Q: What does rev-vdW-DF2 give for the adsorption system SiHOC(CF<sub>3</sub>)(CHC(CF<sub>3</sub>)(O)) on rhodium (111)?
A: The shortest bond from adsorbate O to surface Rh is 2.21 Å, the shortest bond from adsorbate C to surface Rh is 2.12 Å, the shortest bond from adsorbate Si to surface Rh is 2.28 Å, the longest O-C bond length within the adsorbate is 1.40 Å, the longest C-C bond length within the adsorbate is 1.54 Å and the O-Si bond length within the adsorbate is 1.68 Å.